r2SCAN gives an O atom (bonded to 2 In and 1 Ga; 3.88 Å from the defect) at an O vacancy holding one H (charge +1; as H on metal; the missing O was bonded to 2 In and 1 Ga; nearest metals Ga at 1.9 Å, In at 2.4 Å, In at 2.9 Å, Zn at 3.3 Å and Zn at 4.0 Å) in low-density a-InGaZnO4 model with ρ = 4.75 g·cm⁻³ (remark: not checked against measurements; a learned potential made the glass; without the cell's charged background, about 0.2 eV higher per unit of positive charge; with the core hole its sign may differ) an initial-state contribution to the O 1s binding energy shift from the average over O atoms in the defect-free film of 0.14 eV and an initial-state oxygen 1s core-electron binding energy minus that of the same atom without the defect of 0.12 eV.